DFT results

Crystal & Space group & Case & Theory & DFT-RPBE adsorption energy E_ads of H [eV] \\
\hline
Nb4N5(001) surface & I-4m2 & slab: large & RPBE & -0.68 \\
marcasite ruthenium diphosphide(101) surface & - & - & RPBE & -0.46 \\